Compound; Space group; Case; Functional; Remark; Result
Na2Fe2OSe2; I4/mmm; -; DFT (r2SCAN); -; "density of states within about 0.2 eV of the Fermi energy 0.314 states/eV per atom; spin polarization near the Fermi level -99.94 %; Hill-averaged shear modulus G_H 29.94 GPa; modulus of elasticity (Hill average) 77.04 GPa; elastic tensor component C11 119.7 GPa; elastic tensor component C12 61.77 GPa"
SnTi2N; -; thin (11-20)-oriented layer, ≈8-Å-thick layer, indices in the ordered crystal's lattice basis; DFT-PBEsol; -; density of states within about 0.2 eV of the Fermi energy 0.652 states/eV per atom
Al2Pd4TiHf(11-20) slab; P-6m2; 10.6 Å thick film; DFT-PBEsol; -; density of states within about 0.2 eV of the Fermi energy 0.764 states/eV per atom
MgZr2Sn; I4/mmm; (100) surface, 6.5 Å film; r²SCAN+D3(BJ)-ATM+SOC; -; density of states within about 0.2 eV of the Fermi energy 0.832 states/eV per atom
Mo2WTa3; -; thin (100)-oriented layer, ≈9-Å-thick layer, indices in the ordered crystal's lattice basis; hybrid DFT (HSE06); -; density of states within about 0.2 eV of the Fermi energy 0.660 states/eV per atom
Bi3Se4; R-3m; free-standing 2D crystal, 2L; r²SCAN+D3(BJ); -; density of states within about 0.2 eV of the Fermi energy 0.351 states/eV per atom
BiZrHf; I4mm; -; HLE17; -; "density of states within about 0.2 eV of the Fermi energy 0.948 states/eV per atom; average Fermi velocity 2.805 10⁵ m/s"
Pb3Th; -; thin (111)-oriented layer, ≈11 Å thick, Pb → Sn substitution at the outermost Pb sites; DFT-PBEsol; -; density of states within about 0.2 eV of the Fermi energy 0.848 states/eV per atom
AlHfC2(110) slab; P4/mmm; 9.0 Å thick film; optB88-vdW; doubtful; density of states within about 0.2 eV of the Fermi energy 0.573 states/eV per atom
ZrHfN(11-20) slab; P3m1; 8.1 Å thick film; r²SCAN+SOC; -; density of states within about 0.2 eV of the Fermi energy 0.632 states/eV per atom
GaFe5V4(110) slab; P4/mmm; 6.0 Å thick film; MS-PBEl; doubtful; "density of states within about 0.2 eV of the Fermi energy 0.762 states/eV per atom; spin polarization near the Fermi level -30.58 %; highest spin magnetic moment among all atomic sites 1.591 μB"
Ag4Au3(001) slab; C2/m; 12.5 Å thick film; r²SCAN-L; doubtful; density of states within about 0.2 eV of the Fermi energy 0.251 states/eV per atom